Calculated properties

crystal; symmetry; case; measured; method; remark; result
BaAg2SnSe4; I222; -; -; r2SCAN meta-GGA; -; net magnetic moment 0.0 μB per atom
trigonal AlSiHSe; #164; -; -; r²SCAN+rVV10; -; "shear modulus 18 GPa; Young's modulus 44 GPa"
SnS; C2; -; SnS (orthorhombic, Pnma): smallest direct gap 1.3 eV (approximate); r²SCAN+rVV10; -; calculated least direct gap 1.30 eV
tetragonal CuZn₂AlTe₄; #82; -; -; r²SCAN+rVV10; -; net magnetic moment 0.0 μB per atom
tetragonal NpCoC₂; #129; -; -; r2SCAN meta-GGA; -; "largest atomic moment 2.80 μB; magnetisation 0.00 T; size of the spin polarisation at Fermi level 0.00 %; lead of parallel spins over the best other order -30 meV per magnetic atom"
rhombohedral AlSi₄C₄N; #160; -; -; HSE06 hybrid DFT; -; calculated least direct gap 4.76 eV
MgHgS2; C2/m; -; -; HSE06 hybrid DFT; -; calculated band gap 2.7 eV
rhombohedral Gd₂ZnAs₂O; #166; -; -; LAK; -; density 7.07 g/cm³
monoclinic Cs₂RbAsTe₃; #15; temperature: 300; -; Boltzmann equation in r²SCAN+rVV10; -; "mean lattice thermal conductivity at 300 K by the Boltzmann equation in r2SCAN 0.27 W/(m K); lattice thermal conductivity in its worst direction at 300 K by the Boltzmann equation in r2SCAN 0.23 W/(m K); ratio of the best direction's lattice thermal conductivity to the worst's at 300 K by the Boltzmann equation in r2SCAN 1.38; mean width of the phonons, as a share of their frequency, in r2SCAN with dispersion forces at 300 K 5.2 %; share of the lattice thermal conductivity that is tunnelling between modes in r2SCAN with dispersion forces at 300 K 44 %"
orthorhombic RbInSn₃Ge₂; #36; -; -; HSE06 hybrid DFT; -; calculated least direct gap 0.25 eV
orthorhombic tungsten dioxide; #62; -; WO2 (MoO2 type, monoclinic, P21/c): density 10.82 g/cm³ (X-ray); r²SCAN+U; -; density 10.94 g/cm³
orthorhombic MgNi₂H₄; #63; -; -; DFT (PBEsol); -; net magnetic moment 0.0 μB per atom
orthorhombic K₂MgSb; #63; -; -; r²SCAN, for the best-conducting or the mean polarisation; above a zero of ε1 at 0.79 eV that is too damped to count; energy of the lowest plasmon for the best-conducting or the mean polarisation 9.07 eV
cubic Ba₂SnSbO₆; #225; (111) slab; -; r²SCAN+rVV10; -; work function 2.8 eV
tetragonal BiSF; #129; (110) slab; -; DFT (PBEsol); -; surface energy 0.5 J/m²
orthorhombic Mg₂Zn₂N₂IBr; #61; -; -; HSE06 hybrid DFT; -; calculated band gap 3.5 eV
trigonal SrOs₂O₆; #162; -; -; r2SCAN meta-GGA; -; bulk modulus 105 GPa
Heusler LiNi₂Sn; -; (110) slab, non-spin-polarized; -; r2SCAN meta-GGA; -; surface energy 1.1 J/m²
KPd2Te2; I4/mmm; -; -; DFT (PBEsol); -; formation energy -0.5 eV per atom
orthorhombic La₂BiTh₂SbO₂NH; #25; -; -; r2SCAN meta-GGA; -; volume 22 Å³ per atom
monoclinic NaSrCaGeN₃; #12; -; -; HSE06 hybrid DFT; -; calculated band gap 2.9 eV
orthorhombic CuPd₃O₄; #53; temperature: 300; -; Boltzmann equation in PET-MAD, on a structure that the potential relaxed and DFT didn't; -; "share of the lattice thermal conductivity that is tunnelling between modes at 300 K by the Boltzmann equation in a learned potential 0.92 %; share of the heat-carrying phonons' scattering that is by four-phonon collisions at 300 K by the Boltzmann equation in a learned potential 7.5 %; free path beyond which half of the heat is carried at 300 K by the Boltzmann equation in a learned potential 108.3 nm; lattice thermal conductivity along a at 300 K by the Boltzmann equation in a learned potential 38.65 W/(m K); lattice thermal conductivity along b at 300 K by the Boltzmann equation in a learned potential 31.31 W/(m K); lattice thermal conductivity along c at 300 K by the Boltzmann equation in a learned potential 40.79 W/(m K)"
cubic Ru₂AlGe; #225; -; -; Meep, on r²SCAN; -; "contrast of the mask's dense lines 99.8 %; mask's difference in best focus between two pitches 12.3 nm"
hexagonal Li₃(O₂)F; #194; -; -; rev-vdW-DF2; -; "density 2.39 g/cm³; energy above competing phases 27 meV/atom"